DFT results

HSE06 gives C on Al's site next to a vacancy of Al in alpha-Al2O3 (space group R-3c) (charge -1, spin 1/2, about C1 symmetry, nucleus: O with 4 Al at 1.86 to 2.05 Å, 2.32 Å from the atom with the most spin) an isotropic ¹⁷O hyperfine coupling a of -26.5 MHz, an axial ¹⁷O hyperfine coupling b (A∥ = a + 2b) of -21.3 MHz, a quadrupole coupling eQVzz/h of ¹⁷O of 3.12 MHz, a field-gradient asymmetry η of 0.58, a net spin on the atom (in its Voronoi cell) of 0.121 electrons and a net s spin on the atom (in its PAW sphere) of 0.004 electrons.
r²SCAN on HSE06 geometries predicts that interstitial Ta in monoclinic HfO2 (space group P21/c) (charge 0, spin 1/2, about C1 symmetry, nucleus: O with 4 Hf at 2.11 to 2.26 Å, 3.29 Å from the atom with the most spin) (remark: in a test radical the isotropic part was over 25% off the all-electron value) has an isotropic ¹⁷O hyperfine coupling a of -19.9 MHz and an axial ¹⁷O hyperfine coupling b (A∥ = a + 2b) of -3.81 MHz.
PBEsol on HSE06 geometries gives silicon-site copper in α-quartz SiO₂ (space group P3₂21) (charge -2, spin 1/2, about C2 symmetry, nucleus: O with 2 Si at 1.61 to 1.65 Å, 4.4 Å from the atom with the most spin, mean of 2 alike) an isotropic ¹⁷O hyperfine coupling a of -0.63 MHz, an axial ¹⁷O hyperfine coupling b (A∥ = a + 2b) of -0.86 MHz, a quadrupole coupling eQVzz/h of ¹⁷O of -4.62 MHz and a net spin on the atom (in its Voronoi cell) of 0.004 electrons.